Calculated properties

When an interstitial H atom in wurtzite InAs in P6₃mc, no. 186 is calculated with r²SCAN+rVV10 with HSE06 band edges, the (1+/0) thermodynamic transition level above the valence band edge is 0.46 eV and the (1+/0) thermodynamic transition level below the conduction band edge is 0.00 eV.
We ran r²SCAN with HSE06 band edges on an interstitial H atom in delta-BiB₃O₆ (remark: further charges may be stable) and found that its (1+/1−) thermodynamic transition level above the valence band edge is 4.24 eV and its (1+/1−) thermodynamic transition level below the conduction band edge is 1.13 eV.
When Li incorporated on the Sr sublattice in strontium gallium oxide (SrGa₂O₄) in P2₁/c, no. 14 (site 4e at 0.46 0.74 0.15) is calculated with r²SCAN with HSE06 band edges, the (0/1−) thermodynamic transition level above the valence band edge is 1.70 eV and the (0/1−) thermodynamic transition level below the conduction band edge is 3.24 eV.
When a native Ge interstitial in Ca₂Ge₇O₁₆ in P4̄b2, no. 117 is calculated with DD-RSH-CAM (remark: further charges may be stable), the (4+/2+) thermodynamic transition level above the valence band edge is 3.90 eV, the (4+/2+) thermodynamic transition level below the conduction band edge is 3.44 eV, the (2+/0) thermodynamic transition level above the valence band edge is 4.80 eV and the (2+/0) thermodynamic transition level below the conduction band edge is 2.53 eV.